DFT results

r2SCAN+rVV10 run on hydroxylated wurtzite ZnO(0001), with 5.6 bridging OH per nm², reaction O-H* + SnBr4 → O-SnBr3* + HBr (first ligand exchange), 1.08 nm² cell (remark: the polar slab has an unscreened field; the saddle covers only a later part of the step; the saddle may be that of another motion) finished: zero-point vibrational energy (ZPVE) correction to the barrier height, measured from the adsorbed state = -0.16 eV, zero-point correction to ETS, with the separated reactants as the zero of energy = -0.11 eV
one-shot HSE06 on r2SCAN+rVV10 orbitals and geometries run on substrate-free ZrO2 film with a thickness of 8 cation layers, cut parallel to the (110) plane of the polar Pca21 crystal, c as polar axis, both surfaces N-substituted, each with 1 × 2 N replacing 1 × 3 O per 37 Å² (remark: not checked against measurements) finished: γ_surf (mean of both faces, relative to the crystal and free NH3 and H2O at 0 K) = 3.32 J m⁻², formation energy relative to bulk monoclinic P21/c and gas-phase NH3 and H2O at 0 K = 1025.4 meV per cation, total energy of the corresponding bulk phase relative to the bulk m-phase (P21/c) = 62.4 meV per cation, formation energy from the clean slab per 2 N substituted for 3 O (NH3 consumed, H2O released, negative if exothermic) = 4.151 eV, Δ(E_vac − E_VBM) relative to the bare film (bulk VBM, mean of the two faces) = -0.15 eV
HSE06 (relaxed in HSE06) run on nitrogen-on-oxygen substitutional defect in InGaZnO4 (amorphous, low density, 5.24 g/cm³), site: O, original bond lengths: O–Ga 1.86 and 1.90 Å, O–Zn 2.03 and 2.27 Å (remark: a learned potential made the glass; not checked against measurements, and a related check on crystals missed; one site in one model) finished: trap depth Ec − Et (0/1-) = 1.39 eV, trap level Et − Ev (0/1-) = 1.11 eV
RPBE run on fluorite CoSi2 Σ11 (113)[1-10] symmetric tilt boundary with Co replacing Si, 1.07 solutes per nm² of boundary (remark: not checked against measurements) finished: most-stable-site segregation energy, bulk CoSi2 same-site reference, negative when bound = -1.02 eV